Simulation summary

DFT (r2SCAN) gives Co6NiPt12 (R-3, rhombohedral) a Fermi-level density of states g(E_F) in the presence of SOC of 0.94 per eV per atom and an atomisation energy per atom including spin-orbit effects of 5.04 eV atom⁻¹.